Computed values

H grain-boundary diffusion in bcc Mo, Σ9 (221)/[1-10] symmetric tilt boundary
functional: r2SCAN
remark: this method missed its lab check
substitutional H energy relative to the most stable H site there: 0.52 eV
energy penalty for interstitial occupancy by H relative to its most stable state there: 0.00 eV

H diffusion along the coincidence interface of Mo(001) with TiN(001), 8:9 lattice match, 45° rotation, strains of -0.7% and -0.7% in TiN
functional: r2SCAN
remark: this method missed its lab check; an idealized interface
substitutional H energy relative to the most stable H site there: 0.27 eV
energy penalty for interstitial occupancy by H relative to its most stable state there: 0.00 eV

H diffusion along the Σ13 (31-40)[0001] symmetric tilt grain boundary in hcp Ru
functional: RPBE
remark: the same calculation in r2SCAN missed its lab check
substitutional H energy relative to the most stable H site there: 1.03 eV
energy penalty for interstitial occupancy by H relative to its most stable state there: 0.00 eV

H diffusion along the coincidence interface of Ir(111) with Ta-terminated WC-type TaN(0001), 16:13 lattice match, 13.9° rotation, strains of 2.7% and 2.7% in TaN
functional: PBEsol
remark: the same calculation in r2SCAN missed its lab check; an idealized interface
substitutional H energy relative to the most stable H site there: 1.51 eV
energy penalty for interstitial occupancy by H relative to its most stable state there: 0.00 eV